DFT results

Formula, Case, Functional, Smallest bonded Zr–O distance [Å], Longest Zr-O bond distance [Å], Zr–H bond length [Å], r(Zr_surf–C_ads) [Å]
bare monoclinic ZrO2(-111), "surface Zr atom (bonded to 6 O and H, and to C of the adsorbate; 1.5 Å below the adsorbate-free surface's top heavy atom) beside intact adsorbed Zr(NEtMe)4, coverage 0.75 per nm²", r²SCAN+rVV10, 2.07, 2.15, 2.29, 2.91